With r2SCAN, we obtain for Na3BeH5 [I4/mcm] an average volume per atom of 11 Å3/atom.
Calculations on NiIBr [P63mc] with r2SCAN+rVV10 yield a ρ_calc of 5.60 g/cm3, an E_compound − E_competing phases of 25 meV atom⁻¹ and an atomisation energy per atom of 3.11 eV/atom.
With HSE06, we obtain for Co2LiO4 [C2/c] a HSE06 band gap of 2.57 eV.
Calculations on CsNaI2 [Pna21] with PBE yield a ρ_calc of 3.31 g/cm3, an E_compound − E_competing phases of 36 meV atom⁻¹ and an atomisation energy per atom of 2.50 eV/atom.
Calculations on Cl12P2S2 [P3] with r2SCAN+D4 yield a ρ_calc of 2.10 g/cm3 and an E_compound − E_competing phases of 87 meV atom⁻¹.
Calculations on Cl2F2La2Se [R-3m] with r2SCAN+rVV10 yield a ρ_calc of 4.91 g/cm3, an E_compound − E_competing phases of 24 meV atom⁻¹ and an atomisation energy per atom of 5.61 eV/atom.
Calculations on HfS4V2 [Pmna] with r2SCAN yield an average volume per atom of 18 Å3/atom.
With r2SCAN+U, we obtain for VF3 (vanadium(III) fluoride) [R-3c] a ρ_calc of 3.56 g/cm3. In the lab, VF3 (R-3c) shows a density of 3.363 g/cm³ (hexagonal).
With r2SCAN, we obtain for LiMnSe2 [P-3m1] (remark: the magnetic order is undecided) a maximum local magnetic moment of 3.97 Bohr magnetons, a saturation magnetization of 0.61 T, a magnitude of the spin polarisation P at the Fermi energy of 100 % and a min(E_non-FM) − E_FM of 0.0 meV per magnetic atom.
Calculations on Y2ZnSb4 [I-4m2] with r2SCAN yield a bulk elastic modulus of 63 GPa.
With r2SCAN, we obtain for As4Os3Sb2 [P21/c] a ρ_calc of 11.06 g/cm3, an E_compound − E_competing phases of 49 meV atom⁻¹ and an atomisation energy per atom of 4.71 eV/atom.
Calculations on MgO6Pb2Te [R3] (start: r²SCAN) with G₀W₀@r2SCAN yield a minimum direct band gap E_g (G0W0 on r2SCAN) of 4.88 eV and a minimum direct gap minus fundamental gap from G0W0 on top of r2SCAN of 0.26 eV.